Formula, Case, Method, Result
gaseous TeMe(OH), -, PBE0-D3(BJ), dipole moment 1.84 D; HOMO level -5.98 eV; theoretical HOMO–LUMO gap 4.51 eV; ZPVE 131.2 kJ mol⁻¹; S°_298 315 J/(mol K); harmonic frequency of the mode with the highest IR intensity 3886 cm-1
gaseous SiH3(OAc), name: (acetato)silane, ωB97M-V without VV10//ωB97X-D3(BJ), dipole moment 1.83 D
gaseous SnMe2I2, name: diiododimethyltin, ωB97M-V without VV10//ωB97X-D3(BJ), dipole moment 2.95 D
gaseous InEt, -, PBE0-D3(BJ), dipole moment 0.20 D; HOMO level -5.18 eV; theoretical HOMO–LUMO gap 3.66 eV; ZPVE 164.4 kJ mol⁻¹; S°_298 306 J/(mol K); harmonic frequency of the mode with the highest IR intensity 3009 cm-1
an isolated pair of neutral Lu and W atoms, "lowest electronic state found, positive if the W end is positive", scalar-relativistic r2SCAN, dipole moment μ at an interatomic distance of 0.4 Å -0.82 D; dipole moment μ at an interatomic distance of 0.45 Å 0.84 D; dipole moment μ at an interatomic distance of 0.5 Å -0.73 D; dipole moment μ at an interatomic distance of 0.6 Å 0.15 D; dipole moment μ at an interatomic distance of 0.7 Å 0.27 D; dipole moment μ at an interatomic distance of 0.8 Å 0.31 D
gaseous BiH3, name: bismuth trihydride, ωB97M-V without VV10//ωB97X-D3(BJ), dipole moment 1.07 D
gaseous Cu(hfac)(OH2), hfac: hexafluoroacetylacetonato, PBE0-D3(BJ), dipole moment 5.71 D; HOMO level -6.27 eV; theoretical HOMO–LUMO gap 4.07 eV; ZPVE 242.5 kJ mol⁻¹; S°_298 540 J/(mol K); harmonic frequency of the mode with the highest IR intensity 1187 cm-1
two-atom system of uncharged Ne and In in free space, "lowest electronic state found, positive if the In end is positive", scalar-relativistic r2SCAN, dipole moment μ at an interatomic distance of 1.8 Å -2.41 D; dipole moment μ at an interatomic distance of 2 Å -1.86 D; dipole moment μ at an interatomic distance of 2.2 Å -1.36 D; dipole moment μ at an interatomic distance of 2.4 Å -0.96 D; dipole moment μ at an interatomic distance of 2.6 Å -0.66 D; dipole moment μ at an interatomic distance of 2.8 Å -0.44 D